Computed values

We ran RPBE//rev-vdW-DF2 on CHOH adsorbed on Mo(110) precovered with 4.5 N(CH3)2 per nm² (1.12 nm² cell) (remark: the same calculation in rev-vdW-DF2 missed its lab check on clean surfaces) and found that its reaction energy to form it from the gases CH4, H2O and H2 is 2.29 eV.